Task: estimate the r2SCAN+rVV10 result for Hg<sub>3</sub>Cs<sub>2</sub>Te<sub>4</sub> [P4<sub>2</sub>/mbc].
Answer: first-step gravimetric O<sub>2</sub> capacity 1.7 %

Task: estimate the r2SCAN+rVV10 result for NaTe<sub>3</sub> [P-3c1].
Answer: first-step gravimetric O<sub>2</sub> capacity 5.9 %

Task: estimate the DFT (r2SCAN) result for Pd<sub>3</sub>Se<sub>2</sub>S<sub>4</sub> [P2<sub>1</sub>/c].
Answer: first-step gravimetric O<sub>2</sub> capacity 10.6 %

Q: What does r2SCAN+rVV10 give for As2Te3 [P21/c]?
A: The first-step gravimetric O<sub>2</sub> capacity is 9.0 %.

Task: estimate the r2SCAN+rVV10 result for TaCuS<sub>3</sub> [Pnma].
Answer: first-step gravimetric O<sub>2</sub> capacity 11.7 %

Q: What does DFT (r2SCAN) give for Cu<sub>3</sub>CsSe<sub>2</sub> [C2/m]?
A: The first-step gravimetric O<sub>2</sub> capacity is 6.0 %.

Q: What does DFT (r2SCAN) give for ZnNd<sub>2</sub>BaS<sub>5</sub> [I4/mcm]?
A: The first-step gravimetric O<sub>2</sub> capacity is 4.9 %.

Task: estimate the r2SCAN+rVV10 result for CdBi<sub>4</sub>Te<sub>7</sub> [P-3m1].
Answer: first-step gravimetric O<sub>2</sub> capacity 3.5 %

Q: What does DFT (r2SCAN) give for Hg<sub>3</sub>K<sub>2</sub>S<sub>4</sub> [Ibam]?
A: The first-step gravimetric O<sub>2</sub> capacity is 7.9 %.

Q: What does DFT (r2SCAN) give for TlTbTe4 [P4/nbm]?
A: The first-step gravimetric O<sub>2</sub> capacity is 1.8 %.

Task: estimate the r2SCAN+rVV10 result for Cu<sub>3</sub>CsTe<sub>2</sub> [C2/m].
Answer: first-step gravimetric O<sub>2</sub> capacity 1.7 %

Task: estimate the DFT (r2SCAN) result for enargite (Cu<sub>3</sub>AsS<sub>4</sub>).
Answer: first-step gravimetric O<sub>2</sub> capacity 12.2 %

Task: estimate the r2SCAN+rVV10 result for C<sub>3</sub>N<sub>4</sub> [P1].
Answer: first-step gravimetric O<sub>2</sub> capacity 104.3 %